DFT results

formula & symmetry & case & method & result & expt. \\
\hline
YScO2(O2) & Cm, no. 8 & S atom occupying an O lattice site, site 2a at 0.78 0 0.66 & r2SCAN with HSE06 band edges & transition level above valence band (+4/+3) 1.08 eV; transition level below conduction band (+4/+3) 4.37 eV & - \\
theta-Al2O3 & C2/m & Mg on Al's site & HSE & transition level above valence band (+1/0) 0.18 eV; transition level below conduction band (+1/0) 6.39 eV; transition level above valence band (0/-1) 0.57 eV; transition level below conduction band (0/-1) 6.00 eV & Al2O3 (phase not stated): defect level above the valence band 0.7 eV (for Mg, acceptor on Al site, hole release energy) \\